* rhombohedral ordered Sc₀.₅Ga₀.₅N (space group R3̄m): DFT-LDA a 3.081 angstrom, unit-cell edge length c 14.62 angstrom, volumetric mass density 5.914 g/cc, nearest-neighbor distance averaged over all atoms 2.144 angstrom, minimum distance between any two atoms 2.131 angstrom